Relaxed structures from a DFT study of Os on In's site in In2O3 (Ia-3)

They can include metastable forms and reference structures, such as a clean host or a free molecule. Learned potentials proposed many of the starting structures, and made any amorphous part.

A periodic cell (In63O96Os, charge +1, net moment 2 μB), relaxed in HSE06:
160
Lattice="0 -10.157 -10.157 0 -10.157 10.157 -10.157 0 10.157" pbc="T T T"
In -2.193 -10.168 -7.611
O -0.969 -11.585 -6.446
O -1.412 -8.812 -6.079
In -2.544 -12.359 -5.076
In 0 -5.078 -5.078
O -1.419 -13.894 -4.108
O -3.652 -8.814 -4.116
O -4.108 -11.577 -3.734
O -1.345 -11.131 -3.67
O -0.968 -6.499 -3.738
In 0.001 -12.704 -2.881
In -2.198 -15.244 -2.543
In -2.883 -10.156 -2.543
In -2.194 -5.079 -2.544
In -5.073 -12.706 -2.202
O -3.731 -14.272 -1.419
O -6.439 -11.136 -1.428
O -1.344 -9.185 -1.423
O -0.969 -13.844 -1.345
O -4.108 -8.74 -1.348
O -0.957 -3.646 -1.345
O -1.417 -16.637 -0.972
O -3.669 -11.506 -0.97
O -1.417 -6.414 -0.971
In -0.004 -15.244 0.006
In -2.541 -13.043 0.001
In -7.614 -12.344 -0.031
In -5.079 -10.157 -0.007
In 0 -10.157 0
In -2.538 -7.96 -0.004
In -5.079 -5.078 0
In -2.528 -2.873 -0.018
Os 0 0 0
O -1.344 -1.267 0.894
O -3.653 -16.576 0.978
O -1.421 -11.503 0.97
O -6.499 -8.812 0.958
O -3.654 -6.418 0.969
O -0.898 -19.002 1.3
O -4.12 -13.803 1.342
O -6.111 -11.57 1.346
O -8.906 -11 1.295
O -0.969 -8.732 1.343
O -4.098 -3.646 1.338
O -1.349 -14.269 1.417
O -3.739 -9.189 1.415
O -6.428 -6.052 1.423
O -1.347 -4.067 1.413
In -0.002 -12.697 2.196
In -5.072 -7.612 2.193
In -0.004 -2.542 2.191
In -2.886 -15.228 2.546
In -2.196 -10.155 2.537
In -7.275 -10.13 2.528
In -2.885 -5.07 2.536
In -5.092 -12.692 2.882
In -10.141 -7.634 2.88
In -0.001 -7.61 2.881
In -5.084 -2.543 2.885
O -1.339 -16.216 3.647
O -4.108 -16.652 3.736
O -6.424 -14.261 3.661
O -9.183 -13.807 3.729
O -0.972 -11.574 3.739
O -3.743 -11.126 3.652
O -8.809 -9.206 3.653
O -6.048 -8.73 3.731
O -4.104 -6.498 3.732
O -1.343 -6.038 3.652
O -6.425 -4.107 3.659
O -3.732 -0.977 3.655
O -3.662 -13.888 4.106
O -6.514 -11.491 4.096
O -1.419 -8.808 4.105
O -8.734 -6.431 4.106
O -3.66 -3.736 4.106
In -2.536 -17.43 5.072
In -5.077 -15.232 5.082
In -7.615 -13.04 5.084
In -2.545 -12.351 5.073
In -10.154 -10.163 5.08
In -5.079 -10.157 5.078
In -0.003 -10.151 5.077
In -7.612 -7.963 5.084
In -2.542 -7.274 5.073
In -5.08 -5.082 5.075
In 0 -5.078 5.078
In -7.621 -2.884 5.085
In -5.079 0 5.078
O -6.497 -16.578 6.05
O -1.423 -13.883 6.051
O -8.738 -11.506 6.052
O -3.643 -8.823 6.061
O -6.495 -6.426 6.051
O -6.053 -13.816 6.425
O -4.109 -11.584 6.426
O -9.185 -8.739 6.418
O -0.974 -6.507 6.428
O -6.049 -3.662 6.42
O -6.425 -19.337 6.502
O -3.732 -16.207 6.498
O -8.814 -14.276 6.505
O -1.348 -11.108 6.504
O -6.414 -9.188 6.504
O -3.733 -6.053 6.496
O -8.818 -4.098 6.51
In -5.073 -17.771 7.272
In -0.016 -12.68 7.277
In -5.065 -7.622 7.275
In -7.272 -15.244 7.621
In -7.961 -10.159 7.62
In -2.882 -10.184 7.629
In -7.271 -5.086 7.611
In -10.153 -17.772 7.966
In -5.085 -12.702 7.964
In -10.155 -7.617 7.961
O -8.81 -16.247 8.744
O -3.729 -14.261 8.734
O -6.418 -11.125 8.742
O -8.808 -6.045 8.74
O -6.059 -16.668 8.819
O -9.188 -11.582 8.814
O -4.046 -8.744 8.811
O -6.037 -6.511 8.815
O -1.251 -9.314 8.862
O -9.259 -1.312 8.857
O -6.503 -13.896 9.188
O -3.658 -11.502 9.199
O -8.736 -8.811 9.187
O -6.504 -3.738 9.179
O -8.813 -19.047 9.263
In -7.629 -17.441 10.175
In -7.619 -12.354 10.161
In -5.078 -10.156 10.164
In -2.543 -7.97 10.187
In -7.616 -7.271 10.156
In -10.153 -5.07 10.151
In -5.079 -5.078 10.157
O -8.74 -13.9 11.128
O -6.488 -8.808 11.127
O -8.74 -3.677 11.129
O -9.2 -16.668 11.502
O -6.049 -11.574 11.505
O -9.188 -6.47 11.502
O -8.813 -11.129 11.58
O -3.718 -9.178 11.585
O -6.426 -6.042 11.576
In -5.084 -7.608 12.359
In -7.963 -15.235 12.701
In -7.274 -10.158 12.7
In -7.959 -5.07 12.7
O -8.812 -9.183 13.827
O -9.189 -13.815 13.895
O -6.049 -8.737 13.891
O -6.505 -11.5 14.273
O -8.738 -6.42 14.265
In -7.613 -7.955 15.233
O -8.745 -11.502 16.236
O -9.188 -8.729 16.603
In -7.964 -10.146 17.768

A periodic cell (In63O96Os, charge +2, net moment 3 μB), relaxed in HSE06:
160
Lattice="0 -10.157 -10.157 0 -10.157 10.157 -10.157 0 10.157" pbc="T T T"
In -2.196 -10.163 -7.595
O -0.973 -11.573 -6.491
O -1.403 -8.807 -6.11
In -2.551 -12.36 -5.076
In 0 -5.078 -5.078
O -1.418 -13.888 -4.113
O -3.648 -8.816 -4.124
O -4.113 -11.576 -3.731
O -1.348 -11.128 -3.693
O -0.968 -6.506 -3.744
In -2.203 -15.233 -2.551
In -2.197 -5.093 -2.551
In -2.883 -10.155 -2.547
In -0.006 -17.753 -2.196
In -5.076 -12.708 -2.203
O -3.731 -14.27 -1.418
O -6.491 -11.13 -1.416
O -1.346 -9.189 -1.425
O -4.111 -8.742 -1.351
O -0.954 -3.653 -1.354
O -0.971 -13.85 -1.348
O -1.416 -16.648 -0.973
O -3.693 -11.505 -0.971
O -1.415 -6.416 -0.972
In -0.006 -15.238 0.011
In -2.547 -13.04 0.002
In -7.596 -12.353 -0.006
In 0 -10.157 0
In -5.081 -10.146 -0.005
In -2.536 -7.96 -0.004
In -5.079 -5.079 0
In -2.54 -2.9 -0.039
Os 0 0 0
O -1.29 -1.254 0.814
O -3.654 -16.582 0.977
O -1.425 -11.503 0.967
O -6.504 -8.803 0.955
O -3.651 -6.413 0.968
O -0.814 -19.024 1.254
O -4.124 -13.805 1.341
O -8.903 -10.971 1.29
O -0.967 -8.732 1.346
O -4.096 -3.644 1.334
O -1.352 -14.268 1.416
O -6.11 -11.56 1.35
O -3.741 -9.185 1.415
O -6.424 -6.043 1.433
O -1.35 -4.047 1.403
In -0.004 -12.693 2.197
In -5.064 -7.606 2.197
In -2.885 -15.226 2.545
In -2.196 -10.153 2.536
In -7.257 -10.118 2.54
In -2.884 -5.067 2.536
In -5.09 -12.693 2.884
In -10.118 -7.617 2.9
In -0.002 -7.61 2.883
In -5.088 -2.545 2.885
O -1.334 -16.218 3.644
O -1.341 -6.033 3.648
O -4.104 -16.653 3.733
O -6.425 -14.261 3.661
O -9.18 -13.811 3.732
O -0.972 -11.572 3.741
O -3.744 -11.125 3.651
O -8.803 -9.202 3.653
O -6.042 -8.724 3.733
O -4.102 -6.493 3.734
O -6.423 -4.102 3.665
O -3.732 -0.977 3.654
O -3.664 -13.891 4.102
O -6.513 -11.491 4.096
O -1.415 -8.805 4.111
O -8.724 -6.424 4.115
O -3.661 -3.732 4.104
In -2.536 -17.43 5.067
In -5.077 -15.234 5.08
In -7.612 -13.042 5.088
In -2.551 -12.354 5.064
In -10.146 -10.163 5.076
In -5.079 -10.157 5.079
In -0.011 -10.151 5.081
In -7.606 -7.96 5.093
In -2.545 -7.272 5.069
In -5.08 -5.08 5.077
In 0 -5.079 5.079
In -7.621 -2.884 5.09
In -5.079 0 5.079
O -1.433 -13.89 6.043
O -8.742 -11.509 6.047
O -6.496 -16.582 6.053
O -3.644 -8.823 6.061
O -6.493 -6.423 6.055
O -6.055 -13.821 6.423
O -4.115 -11.59 6.424
O -9.185 -8.742 6.416
O -0.977 -6.503 6.425
O -6.053 -3.661 6.425
O -6.425 -19.337 6.504
O -3.734 -16.212 6.493
O -8.816 -14.281 6.509
O -1.354 -11.112 6.504
O -6.413 -9.189 6.506
O -3.733 -6.053 6.496
O -8.823 -4.096 6.513
In -5.069 -17.769 7.272
In -10.155 -12.704 7.274
In -0.039 -12.697 7.257
In -5.067 -7.621 7.273
In -7.273 -15.247 7.621
In -7.961 -10.161 7.621
In -2.9 -10.196 7.617
In -7.272 -5.088 7.612
In -5.093 -12.708 7.961
In -10.153 -7.621 7.961
O -3.733 -14.271 8.724
O -6.416 -11.129 8.742
O -8.805 -6.046 8.742
O -6.061 -16.67 8.823
O -8.807 -16.267 8.754
O -9.19 -11.582 8.811
O -4.047 -8.754 8.807
O -6.033 -6.509 8.816
O -1.254 -9.343 8.867
O -9.343 -1.29 8.903
O -6.506 -13.901 9.189
O -3.653 -11.511 9.203
O -8.732 -8.811 9.19
O -6.503 -3.732 9.18
O -8.867 -19.06 9.343
In -10.151 -5.076 10.146
In -7.617 -17.414 10.196
In -7.621 -12.354 10.161
In -5.076 -10.168 10.163
In -2.561 -7.961 10.163
In -7.61 -7.274 10.155
In -5.079 -5.079 10.157
O -8.742 -13.899 11.129
O -6.464 -8.809 11.129
O -8.741 -3.666 11.13
O -9.203 -16.661 11.511
O -6.047 -11.572 11.509
O -9.186 -6.464 11.505
O -8.812 -11.125 11.582
O -3.666 -9.184 11.573
O -6.426 -6.044 11.575
In -5.081 -7.606 12.36
In -10.151 -2.562 12.353
In -7.96 -15.221 12.708
In -7.275 -10.159 12.704
In -7.954 -5.081 12.708
O -9.189 -13.808 13.901
O -8.809 -9.186 13.85
O -6.044 -8.738 13.889
O -6.509 -11.498 14.281
O -8.739 -6.426 14.27
In -7.606 -7.954 15.233
O -8.754 -11.507 16.267
O -9.184 -8.741 16.648
In -7.961 -10.151 17.753

A periodic cell (In63O96Os, charge +3, net moment 2 μB), relaxed in HSE06:
160
Lattice="0 -10.157 -10.157 0 -10.157 10.157 -10.157 0 10.157" pbc="T T T"
In -2.201 -10.153 -7.603
In -0.001 -7.618 -7.265
O -0.972 -11.574 -6.422
O -1.44 -8.816 -6.039
In -2.527 -12.367 -5.083
In -0.002 -10.161 -5.068
O -1.415 -13.899 -4.099
O -3.754 -8.806 -4.1
O -4.129 -11.571 -3.739
O -1.365 -11.133 -3.655
O -0.964 -6.486 -3.742
In -2.189 -15.236 -2.544
In -2.897 -10.157 -2.539
In -2.189 -5.077 -2.534
In -0.047 -17.755 -2.227
In -5.024 -12.76 -2.233
O -6.591 -11.021 -1.574
O -3.72 -14.276 -1.414
O -1.365 -9.181 -1.423
O -0.964 -13.828 -1.337
O -4.128 -8.742 -1.339
O -0.955 -3.633 -1.315
O -1.42 -16.586 -0.978
O -3.754 -11.508 -0.979
O -1.415 -6.415 -0.98
In -5.078 -15.233 0.01
In -0.008 -15.249 0.012
In -2.545 -13.042 0.005
In -7.635 -12.371 0.033
In -0.002 -10.153 -0.011
In -5.054 -10.124 0.035
In -2.527 -7.947 0.005
In -0.004 -5.091 0.009
In -2.553 -2.887 0.006
In -0.066 -0.046 0.023
O -6.537 -8.807 0.93
O -3.658 -16.573 0.981
O -1.44 -11.498 0.961
O -3.655 -6.417 0.968
O -1.436 -1.358 0.982
O -0.952 -18.898 1.329
O -4.12 -13.803 1.337
O -6.066 -11.552 1.281
O -0.972 -8.74 1.344
O -4.101 -3.653 1.344
O -1.344 -14.264 1.426
O -8.827 -11.12 1.371
O -3.741 -9.167 1.428
O -6.403 -6.033 1.432
O -1.343 -4.112 1.421
In -0.001 -12.696 2.186
In -5.073 -7.603 2.204
In -0.02 -2.559 2.213
In -2.887 -15.235 2.539
In -2.201 -10.161 2.525
In -7.293 -10.145 2.537
In -2.878 -5.078 2.539
In -5.084 -12.694 2.871
In -0.02 -7.598 2.866
In -5.073 -2.554 2.875
O -3.732 -11.132 3.643
O -6.403 -4.123 3.646
O -4.12 -16.668 3.741
O -1.344 -16.207 3.652
O -6.423 -14.269 3.659
O -9.18 -13.818 3.735
O -0.952 -11.573 3.75
O -8.825 -9.184 3.654
O -6.057 -8.738 3.713
O -4.101 -6.504 3.735
O -1.343 -6.045 3.658
O -3.741 -0.99 3.651
O -3.658 -13.898 4.098
O -6.499 -11.504 4.073
O -1.436 -8.799 4.096
O -8.738 -6.403 4.107
O -3.655 -3.739 4.111
In -5.054 -0.033 5.043
In -2.544 -17.428 5.074
In -5.078 -15.237 5.068
In -0.008 -15.222 5.067
In -7.614 -13.041 5.08
In -2.546 -12.364 5.063
In -5.073 -10.155 5.068
In -0.066 -10.111 5.056
In -7.619 -7.96 5.079
In -2.553 -7.27 5.072
In -5.062 -5.106 5.072
In -0.004 -5.066 5.07
In -7.557 -2.94 5.058
O -6.484 -16.664 6.076
O -1.419 -13.885 6.057
O -8.737 -11.513 6.051
O -3.642 -8.825 6.055
O -6.507 -6.419 6.053
O -6.047 -13.842 6.419
O -4.078 -11.582 6.414
O -9.183 -8.742 6.42
O -0.955 -6.524 6.393
O -6.031 -3.686 6.416
O -3.72 -16.194 6.492
O -8.812 -14.291 6.515
O -1.275 -11.13 6.5
O -6.411 -9.188 6.491
O -3.726 -6.058 6.506
O -8.801 -3.982 6.494
O -6.591 -19.451 6.653
In -5.024 -17.711 7.311
In -10.151 -12.698 7.283
In -0.047 -12.716 7.305
In -5.076 -7.621 7.282
In -7.275 -15.24 7.62
In -7.953 -10.157 7.618
In -2.877 -10.157 7.618
In -7.275 -5.074 7.616
In -5.076 -12.693 7.953
In -10.151 -7.616 7.952
O -8.801 -16.332 8.742
O -3.726 -14.256 8.73
O -6.411 -11.126 8.744
O -1.275 -9.184 8.736
O -8.812 -6.023 8.721
O -9.146 -1.299 8.712
O -6.031 -16.627 8.82
O -9.183 -11.572 8.816
O -4.078 -8.732 8.821
O -6.047 -6.472 8.816
O -8.517 -19.178 8.96
O -6.507 -13.895 9.182
O -3.642 -11.489 9.181
O -8.737 -8.801 9.184
O -6.484 -3.65 9.16
In -7.557 -17.374 10.177
In -5.062 -15.208 10.163
In -7.619 -12.354 10.156
In -5.074 -10.159 10.168
In -2.546 -7.95 10.173
In -7.614 -7.272 10.155
O -8.738 -13.911 11.128
O -8.746 -3.73 11.125
O -6.499 -8.81 11.163
O -9.169 -16.691 11.481
O -6.058 -11.576 11.523
O -9.18 -6.496 11.501
O -8.825 -11.129 11.582
O -3.732 -9.181 11.593
O -6.423 -6.045 11.576
In -5.084 -7.619 12.364
In -7.962 -15.235 12.696
In -7.293 -10.169 12.699
In -7.958 -5.078 12.696
O -9.169 -13.78 13.912
O -8.827 -9.194 13.864
O -6.066 -8.762 13.955
O -6.537 -11.506 14.305
O -8.746 -6.427 14.267
In -7.635 -7.943 15.202
O -8.517 -11.293 16.432
O -9.146 -8.858 16.68
Os -7.943 -10.157 17.775

A periodic cell (In63O96Os, charge +2, net moment 3 μB), relaxed in HSE06:
160
Lattice="0 -10.157 -10.157 0 -10.157 10.157 -10.157 0 10.157" pbc="T T T"
In -2.199 -10.154 -7.606
O -0.966 -11.575 -6.425
O -1.436 -8.814 -6.037
In 0 -15.23 -5.082
In -2.533 -12.361 -5.082
In -0.002 -10.158 -5.071
O -1.416 -13.899 -4.103
O -3.752 -8.811 -4.103
O -4.133 -11.574 -3.735
O -1.366 -11.13 -3.656
O -0.97 -6.496 -3.74
In -2.191 -15.234 -2.541
In -2.905 -10.157 -2.54
In -2.191 -5.08 -2.539
In -0.021 -17.755 -2.19
In -5.071 -12.728 -2.22
O -6.609 -11.055 -1.53
O -3.732 -14.266 -1.422
O -1.366 -9.184 -1.423
O -0.97 -13.819 -1.34
O -4.133 -8.74 -1.345
O -0.941 -3.629 -1.332
O -1.422 -16.577 -0.97
O -3.753 -11.504 -0.976
O -1.416 -6.415 -0.977
In -0.027 -20.302 0.027
In -5.079 -15.232 0.003
In -0.002 -15.24 0.01
In -2.552 -13.039 -0.002
In -7.618 -12.353 0.021
In -0.002 -10.156 -0.008
In -5.086 -10.126 0.011
In -2.533 -7.954 0.002
In -5.063 -5.059 0.005
In 0 -5.084 0.002
In -2.537 -2.878 0
O -3.662 -16.573 0.978
O -1.437 -11.5 0.958
O -6.504 -8.805 0.971
O -3.65 -6.418 0.969
O -1.415 -1.34 0.971
O -0.96 -18.882 1.34
O -4.117 -13.808 1.338
O -6.056 -11.563 1.3
O -0.966 -8.739 1.345
O -4.093 -3.651 1.341
O -1.345 -14.264 1.422
O -8.813 -11.115 1.369
O -3.735 -9.177 1.417
O -6.405 -6.039 1.424
O -1.339 -4.107 1.417
In -5.068 -7.609 2.204
In -0.01 -2.547 2.2
In -2.885 -15.236 2.539
In -2.2 -10.16 2.526
In -7.278 -10.145 2.541
In -2.873 -5.079 2.539
In -5.082 -12.696 2.874
In -10.155 -7.611 2.893
In -0.01 -7.61 2.877
In -5.068 -2.549 2.874
O -3.731 -11.132 3.647
O -4.117 -16.663 3.739
O -1.345 -16.208 3.655
O -6.424 -14.269 3.659
O -9.182 -13.822 3.727
O -0.96 -11.589 3.737
O -8.821 -9.188 3.652
O -6.048 -8.737 3.731
O -4.093 -6.506 3.736
O -1.339 -6.05 3.661
O -6.405 -4.118 3.653
O -3.735 -0.98 3.661
O -3.662 -13.898 4.099
O -6.498 -11.504 4.083
O -1.415 -8.818 4.107
O -8.734 -6.412 4.107
O -3.65 -3.74 4.108
In -2.552 -17.433 5.079
In -5.079 -15.239 5.074
In -0.002 -15.232 5.068
In -7.615 -13.041 5.078
In -2.549 -12.366 5.066
In -5.071 -10.157 5.075
In -0.027 -10.169 5.05
In -7.615 -7.964 5.08
In -2.537 -7.279 5.077
In -5.063 -5.099 5.072
In -7.571 -2.908 5.073
In -5.086 -0.032 5.066
O -1.422 -13.894 6.047
O -8.74 -11.509 6.049
O -6.495 -16.634 6.065
O -3.639 -8.825 6.055
O -6.497 -6.425 6.051
O -6.045 -13.831 6.42
O -4.083 -11.581 6.418
O -9.182 -8.74 6.42
O -0.941 -6.528 6.409
O -6.036 -3.685 6.418
O -3.732 -16.206 6.499
O -8.81 -14.278 6.506
O -1.294 -11.142 6.49
O -6.412 -9.19 6.497
O -3.718 -6.06 6.501
O -8.81 -4.045 6.495
O -6.609 -19.416 6.607
In -5.071 -17.744 7.298
In -10.156 -12.696 7.279
In -0.021 -12.717 7.268
In -5.071 -7.621 7.278
In -7.274 -15.232 7.622
In -7.955 -10.157 7.617
In -2.865 -10.157 7.617
In -7.274 -5.083 7.612
In -5.071 -12.693 7.957
In -10.155 -7.618 7.955
O -8.81 -16.27 8.739
O -3.718 -14.255 8.733
O -6.412 -11.125 8.737
O -1.294 -9.173 8.745
O -8.81 -6.037 8.728
O -9.188 -1.254 8.687
O -6.036 -16.629 8.816
O -9.183 -11.574 8.814
O -4.083 -8.734 8.817
O -6.045 -6.483 8.814
O -8.517 -19.073 9.064
O -6.497 -13.889 9.183
O -3.639 -11.489 9.179
O -8.74 -8.806 9.186
O -6.495 -3.68 9.169
In -7.571 -17.407 10.161
In -7.615 -12.351 10.155
In -5.071 -10.157 10.159
In -2.549 -7.949 10.169
In -7.615 -7.273 10.156
O -8.734 -13.902 11.127
O -8.741 -3.719 11.115
O -6.498 -8.81 11.151
O -9.169 -16.681 11.484
O -6.048 -11.577 11.503
O -9.182 -6.492 11.507
O -8.821 -11.126 11.582
O -3.731 -9.182 11.587
O -6.424 -6.045 11.575
In -10.155 -12.703 12.341
In -5.082 -7.618 12.36
In -7.953 -15.236 12.696
In -7.278 -10.169 12.693
In -7.96 -5.079 12.696
O -9.169 -13.79 13.907
O -8.813 -9.199 13.865
O -6.056 -8.752 13.934
O -6.504 -11.509 14.264
O -8.741 -6.439 14.276
In -7.618 -7.961 15.213
O -8.517 -11.398 16.328
O -9.188 -8.904 16.704
Os -8.019 -10.157 17.774

A periodic cell (In63O96Os, charge +3, net moment 2 μB), relaxed in HSE06:
160
Lattice="0 -10.157 -10.157 0 -10.157 10.157 -10.157 0 10.157" pbc="T T T"
In -2.203 -10.181 -7.585
O -0.973 -11.577 -6.485
O -1.395 -8.808 -6.137
In -2.556 -12.365 -5.067
In 0.001 -5.079 -5.079
O -1.417 -13.888 -4.112
O -3.642 -8.818 -4.131
O -4.115 -11.574 -3.73
O -1.349 -11.13 -3.694
O -0.967 -6.509 -3.749
In -2.202 -15.234 -2.559
In -2.202 -5.098 -2.557
In -2.882 -10.153 -2.548
In -5.065 -12.721 -2.213
O -3.723 -14.278 -1.417
O -6.532 -11.143 -1.405
O -1.347 -9.19 -1.424
O -4.114 -8.746 -1.356
O -0.951 -3.646 -1.36
O -0.97 -13.877 -1.347
O -1.399 -16.714 -0.963
O -3.713 -11.511 -0.971
O -1.416 -6.415 -0.981
In 0 -15.238 0.024
In -2.548 -13.04 0.004
In -7.546 -12.387 -0.005
In 0.001 -10.157 -0.001
In -5.081 -10.14 -0.007
In -2.535 -7.96 -0.006
In -5.078 -5.079 -0.001
In -2.546 -2.905 -0.045
Os 0.001 0 -0.001
O -1.292 -1.264 0.831
O -3.666 -16.567 0.985
O -1.425 -11.504 0.965
O -6.501 -8.804 0.956
O -3.65 -6.415 0.965
O -0.74 -19.064 1.229
O -4.132 -13.796 1.339
O -8.96 -10.857 1.276
O -0.964 -8.728 1.344
O -4.094 -3.644 1.334
O -1.354 -14.27 1.415
O -6.137 -11.553 1.356
O -3.742 -9.186 1.413
O -6.423 -6.042 1.435
O -1.355 -4.065 1.392
In -0.001 -12.691 2.198
In -5.057 -7.6 2.196
In -0.037 -2.589 2.21
In -2.196 -10.151 2.533
In -2.888 -5.072 2.537
In -2.885 -15.216 2.553
In -7.232 -10.095 2.558
In -5.092 -12.693 2.888
In -10.102 -7.605 2.919
In -0.003 -7.605 2.879
In -5.09 -2.549 2.885
O -1.332 -16.218 3.642
O -3.746 -11.124 3.646
O -8.8 -9.209 3.649
O -4.104 -16.65 3.731
O -6.428 -14.257 3.661
O -9.182 -13.815 3.722
O -0.973 -11.571 3.743
O -6.035 -8.712 3.74
O -4.099 -6.493 3.735
O -1.34 -6.031 3.652
O -6.421 -4.1 3.668
O -3.737 -0.98 3.654
O -3.669 -13.891 4.101
O -6.513 -11.487 4.095
O -1.414 -8.804 4.109
O -8.715 -6.422 4.121
O -3.659 -3.733 4.104
In -2.536 -17.432 5.062
In -5.079 -15.234 5.081
In -7.613 -13.04 5.088
In -2.554 -12.355 5.054
In -10.144 -10.166 5.08
In -5.078 -10.157 5.078
In -0.012 -10.149 5.076
In -7.601 -7.96 5.102
In -2.543 -7.275 5.067
In -5.077 -5.081 5.074
In 0.001 -5.079 5.078
In -7.62 -2.882 5.094
In -5.078 0 5.078
O -1.441 -13.893 6.034
O -8.742 -11.51 6.047
O -6.497 -16.582 6.051
O -3.643 -8.828 6.061
O -6.487 -6.424 6.055
O -6.057 -13.821 6.421
O -4.121 -11.602 6.415
O -9.183 -8.743 6.413
O -0.973 -6.499 6.433
O -6.052 -3.665 6.425
O -6.419 -19.335 6.502
O -3.735 -16.214 6.488
O -8.816 -14.283 6.504
O -1.356 -11.105 6.506
O -6.409 -9.191 6.51
O -3.728 -6.058 6.495
O -8.823 -4.097 6.513
In -0.054 -12.711 7.235
In -5.065 -17.765 7.27
In -10.153 -12.709 7.277
In -5.064 -7.621 7.268
In -7.268 -15.243 7.619
In -7.96 -10.163 7.623
In -2.923 -10.219 7.599
In -7.271 -5.099 7.602
In -10.12 -17.726 7.946
In -5.099 -12.714 7.96
In -10.155 -7.623 7.957
O -3.733 -14.272 8.72
O -6.413 -11.128 8.743
O -8.802 -6.044 8.741
O -6.062 -16.67 8.822
O -8.801 -16.25 8.764
O -9.191 -11.586 8.812
O -4.019 -8.761 8.8
O -6.024 -6.519 8.817
O -1.196 -9.456 8.88
O -9.418 -1.25 8.926
O -6.506 -13.9 9.191
O -3.654 -11.511 9.2
O -8.731 -8.81 9.19
O -6.49 -3.748 9.171
O -8.864 -19.051 9.325
In -10.156 -5.076 10.132
In -7.61 -17.409 10.201
In -7.621 -12.354 10.162
In -5.074 -10.175 10.163
In -2.608 -7.928 10.161
In -7.608 -7.274 10.152
In -5.078 -5.079 10.156
O -8.74 -13.899 11.136
O -6.444 -8.804 11.127
O -8.757 -3.6 11.118
O -9.205 -16.668 11.516
O -6.042 -11.569 11.511
O -9.186 -6.437 11.503
O -8.809 -11.124 11.58
O -3.625 -9.172 11.561
O -6.433 -6.036 11.573
In -5.091 -7.594 12.369
In -7.954 -15.217 12.712
In -7.274 -10.161 12.704
In -7.954 -5.08 12.715
O -8.807 -9.184 13.849
O -9.188 -13.806 13.905
O -6.041 -8.74 13.885
O -6.514 -11.496 14.287
O -8.739 -6.426 14.267
In -7.599 -7.95 15.223
O -8.761 -11.507 16.293
O -9.183 -8.737 16.641
In -7.953 -10.133 17.74
